{"compound": "ZnIn₂SnO₆", "space_group": "R3, #146", "method": "r2SCAN+rVV10", "energy above competing phases [meV/atom]": 34}
{"compound": "TiCoBi", "space_group": "F4̄3m, #216", "method": "r2SCAN", "remark": "with spin-orbit coupling", "energy above competing phases [meV/atom]": 48}
{"compound": "AgCuZnSnTe4", "space_group": "I-4", "method": "r2SCAN", "energy above competing phases [meV/atom]": 1}
{"compound": "Ti₂Ta₂NbC₅", "space_group": "R3m, #160", "method": "r2SCAN", "remark": "with spin-orbit coupling", "energy above competing phases [meV/atom]": 41}
{"compound": "orthorhombic bismuth chromite", "method": "r2SCAN+U", "remark": "with spin-orbit coupling", "energy above competing phases [meV/atom]": 32}
{"compound": "Mg₃FeO₄", "space_group": "I4/mcm, #140", "method": "r2SCAN+U", "energy above competing phases [meV/atom]": 13}
{"compound": "BiGaSe3", "space_group": "P21/m", "method": "r2SCAN+rVV10", "remark": "with spin-orbit coupling", "energy above competing phases [meV/atom]": 53}
{"compound": "MgPtBi", "space_group": "F4̄3m, #216", "method": "r2SCAN", "remark": "with spin-orbit coupling", "energy above competing phases [meV/atom]": 53}
{"compound": "Ge4Sb2Te7", "space_group": "R-3m", "method": "r2SCAN+rVV10", "remark": "with spin-orbit coupling", "energy above competing phases [meV/atom]": 31}
{"compound": "Fe₆AlGe", "space_group": "P4/mmm, #123", "method": "r2SCAN", "energy above competing phases [meV/atom]": 32, "cohesive energy [eV/atom]": 4.53, "states at Fermi level [per eV per atom]": 0.55}